r2SCAN meta-GGA predicts that the (100) surface of CaPd2InGa (P4/nmm) (6.5 Å film) has a density of states within about 0.2 eV of the Fermi level of 0.381 states/eV per atom.
PBEsol+SOC gives FePtSc2 (P4/mmm, tetragonal) a density of states within about 0.2 eV of the Fermi level of 0.316 states/eV per atom.